Calculations on interstitial Zn at the As core of the perfect 60° dislocation in GaAs [F-43m] (Burgers vector 1/2⟨110⟩, line along ⟨110⟩, glide plane (111), core structure: glide set, with a 5/7 ring and a single period, one defect per 16.0 Å of line) with r2SCAN meta-GGA yield a nearest-neighbour distance of Zn in the bulk, charge state +2 of 2.51 Å and a net charge on the zinc atom from Löwdin population analysis, for the bulk defect with total charge +2 of 1.40 e.
Calculations on interstitial Zn at the Al core of the 30° Shockley partial in AlAs [F-43m] (Burgers vector 1/6⟨112⟩, line along ⟨110⟩, glide plane (111), core structure: glide set, with its core atoms paired along the line, one defect per 16.1 Å of line) with r2SCAN meta-GGA yield a nearest-neighbour distance of Zn in the bulk, charge state +2 of 2.49 Å and a net charge on the zinc atom from Löwdin population analysis, for the bulk defect with total charge +2 of 1.39 e.